| Crystal | Symmetry | Functional | K0 [GPa] |
|---|---|---|---|
| AsSc4Te3 | I4/mmm | r2SCAN+rVV10 | 72 |
| GaInS2Se | R3m | r2SCAN+rVV10 | 39 |
| O5Sc2Ti | Cmc2_1 | DFT-r2SCAN | 173 |
| Sr2P4O12·6H2O | P-1 | r2SCAN+rVV10 | 45 |